DFT results

Formula; Case; Theory; Remark; First adiabatic ionization energy [eV]
gaseous MoCl2Br3; name: tribromodichloromolybdenum; r2SCAN-D4//ωB97X-D3(BJ); "not checked against measurements; a ground state's spin is unsure"; 8.61